tetragonal RuBaAsF (P4/nmm, #129) by DFT (r2SCAN) -> bulk modulus 79 GPa
tetragonal FeYGe$_3$ (I4mm, #107) by DFT (r2SCAN) -> volume 17.7 Å³ per atom
triclinic C$_{14}$H$_{12}$ClNO$_3$S (P$\bar{1}$, #2) by r2SCAN+rVV10 -> volume 10.2 Å³ per atom
triclinic C$_{10}$H$_{11}$NTe (P$\bar{1}$, #2) by r2SCAN+rVV10 -> formation energy 0.12 eV per atom
ErCo12B6 (R-3m) by DFT (r2SCAN) -> electrons per atom (filled shells, Er 5d) 2.0, band centre from the Fermi level (filled shells, Er 5d) -3.06 eV, electrons per atom (filled shells, Co 3d) 7.8, band centre from the Fermi level (filled shells, Co 3d) -2.34 eV, electrons per atom (filled shells, B 2p) 2.7, band centre from the Fermi level (filled shells, B 2p) -4.46 eV
monoclinic GaBiTe$_3$ (P2$_1$/m, #11) by r2SCAN+rVV10 -> gap slope with pressure -6.2 meV/GPa, calculated gap slope with log volume 0.12 eV, calculated least direct gap slope with log volume 0.13 eV, hydrostatic bulk modulus 19.7 GPa
monoclinic SnInMg (P2/m, #10) by DFT (r2SCAN) -> states at the Fermi level 0.43 per eV per atom
Sc2FeGe2 (C2/m) by DFT (r2SCAN) -> shear modulus 64.9 GPa, Young's modulus 161 GPa, Poisson ratio 0.24, density 5.53 g/cm³, hydrostatic bulk modulus 102 GPa, universal anisotropy index 0.07
Y2InSe (R-3m) by r2SCAN+rVV10 -> volume 26.3 Å³ per atom
tetragonal SnRu$_5$Hf$_4$ (P4/mmm, #123) by DFT (r2SCAN) -> permittivity at 633 nm (ε1) 9.2, permittivity at 633 nm (ε2) 21
tetragonal Mg$_{11}$Y (I4$_1$/amd, #141) by DFT (r2SCAN) -> formation energy 0.02 eV per atom
Mn2Pd6B (Fm-3m) by DFT (r2SCAN) -> states at the Fermi level per eV per atom of its element (Mn 3d) 0.089, states at the Fermi level per eV per atom of its element (Pd 4d) 0.090, states at the Fermi level per eV per atom of its element (B 2p) 0.16
tetragonal MgKSb (P4/nmm, #129) by r2SCAN+rVV10 shifted to the HSE06 gap -> refractive index at long wavelengths 2.69, electronic permittivity 7.22, refractive index at 589 nm 3.17, birefringence at long wavelengths 0.077, birefringence at 589 nm 0.218, onset of direct absorption at 1 per μm 2.15 eV
Cs3Tb2YSe6 (C2/m) by r2SCAN+rVV10 shifted to the HSE06 gap (remark: 4f levels left out) -> onset of direct absorption at 1 per μm 3.31 eV, calculated onset above band gap 0.73 eV, onset of direct absorption at 10 per μm 3.40 eV, direct absorption at 589 nm 0.00 per μm, efficiency of an ideal solar cell 0.5 μm thick by direct absorption 1.7 %
NdAl₂Ge₂ (P-3m1) by DFT (r2SCAN) -> interband ε2 (3 eV) 18, interband ε2 (5 eV) 14
tetragonal Pt$_6$MoMg (P4/mmm, #123) by DFT (r2SCAN) -> log moment slope with log volume 2.28, hydrostatic bulk modulus 239 GPa